DFT results

We ran r2SCAN+rVV10 on a Si atom (bonded to 3 C and Cl) of intact adsorbed SiMe3Cl on hydroxylated m-HfO2(-111) surface with terminal OH, bridging OH and H2O coverages of 2.3, 2.3 and 2.3 nm⁻² (coverage 0.76 per nm²) and found that its shortest bond length Si-C is 1.85 Å, its longest bond length Si-C is 1.86 Å, its bond length Si-Cl is 2.12 Å and its height above the adsorbate-free surface's top heavy atom is 2.5 Å.

When a Si atom (bonded to 2 C and 2 Cl) of intact adsorbed SiMe2Cl2 on adsorbate-free Ru (0001) facet (coverage 0.99 per nm²) is calculated with r2SCAN+rVV10 (remark: at best metastable, as a reacted form is lower), the shortest bond length Si-C is 1.84 Å, the longest bond length Si-C is 1.85 Å, the bond length Si-Cl is 2.09 Å and the height above the adsorbate-free surface's top heavy atom is 3.6 Å.

We ran r2SCAN+rVV10 on a surface Si atom (bonded to 3 C, and to O of the adsorbate; level with the adsorbate-free surface's top heavy atom) beside reacted MeOH (split into CH3O (on Si) and H (on C)) on bare 4H-SiC(11-20) (coverage 0.93 per nm²) (remark: other products may be lower) and found that its shortest bond length Si-C is 1.82 Å, its longest bond length Si-C is 1.95 Å and its bond length Si-O (to the adsorbate) is 1.65 Å.

When a Si atom (in C3H9Si; bonded to 3 C, and to F of the surface) of reacted SiMe3Cl (split into C3H9Si (on F) and Cl (on Ga)) on fluorinated β-Ga2O3(010), with 2.9 terminal F and 8.7 bridging F per nm² (coverage 0.73 per nm²) is calculated with r2SCAN+rVV10 (remark: the surface is metastable, as it has a lower form; other products may be lower), the shortest bond length Si-C is 1.84 Å, the longest bond length Si-C is 1.85 Å, the bond length Si-F (to the surface) is 1.70 Å and the height above the adsorbate-free surface's top heavy atom is 1.6 Å.